At the r2SCAN level, As2NiPdZn2 in P-4m2 (remark: doubtful: the cell and its end members may not have kept one structure) shows an energy of mixing from NiZnAs and PdZnAs in the F-43m structure of -9.507 meV/atom.